{"compound": "Ba8Bi5Te", "space_group": "I-4", "method": "r2SCAN+rVV10", "calculated band gap with spin-orbit coupling [eV]": 0.00}
{"compound": "Tl2CuBrCl3", "space_group": "Immm", "method": "r2SCAN+rVV10", "calculated band gap with spin-orbit coupling [eV]": 0.00}
{"compound": "Hf2GaAl3", "space_group": "R-3m", "method": "r²SCAN", "calculated band gap with spin-orbit coupling [eV]": 0.00}
{"compound": "Ba-Au-In compound Ba4AuIn", "space_group": "C2/c", "method": "r²SCAN", "calculated band gap with spin-orbit coupling [eV]": 0.00}
{"compound": "PtVS2 (platinum vanadium sulfide)", "space_group": "P63/mmc", "method": "HSE06", "calculated band gap with spin-orbit coupling [eV]": 0.00}
{"compound": "BiInSe2 (bismuth indium selenide)", "space_group": "R-3m", "method": "HSE06", "calculated band gap with spin-orbit coupling [eV]": 0.11}
{"compound": "Pd8Bi2Se (palladium bismuth selenide)", "space_group": "C2/m", "method": "HSE06", "calculated band gap with spin-orbit coupling [eV]": 0.00}
{"compound": "Pt-Ag-Sn compound Pt12AgSn3", "space_group": "P4/mmm", "method": "r²SCAN", "calculated band gap with spin-orbit coupling [eV]": 0.00}
{"compound": "Ba5Au2O2 (barium gold oxide)", "space_group": "C2/m", "method": "HSE06", "calculated band gap with spin-orbit coupling [eV]": 0.00}
{"compound": "Ca-Au-Al compound CaAu8Al2", "space_group": "C2/m", "method": "r²SCAN", "calculated band gap with spin-orbit coupling [eV]": 0.00}
{"compound": "Na2Mn2TaSe6 (sodium manganese tantalum selenide)", "space_group": "C2/m", "method": "r²SCAN", "calculated band gap with spin-orbit coupling [eV]": 0.00}
{"compound": "U2CuSb4", "space_group": "P-4m2", "method": "r²SCAN", "calculated band gap with spin-orbit coupling [eV]": 0.00}
{"compound": "BiSb2Te3", "space_group": "P-3m1", "method": "HSE06", "calculated band gap with spin-orbit coupling [eV]": 0.00}
{"compound": "Pd7GaAs2Te2", "space_group": "I4/mmm", "method": "r²SCAN", "calculated band gap with spin-orbit coupling [eV]": 0.00}
{"compound": "TaNi2B2 (tantalum nickel boride)", "space_group": "Cmc21", "method": "r²SCAN", "calculated band gap with spin-orbit coupling [eV]": 0.00}
{"compound": "InRh3Te5 (indium rhodium telluride)", "space_group": "P2/m", "method": "r²SCAN", "calculated band gap with spin-orbit coupling [eV]": 0.00}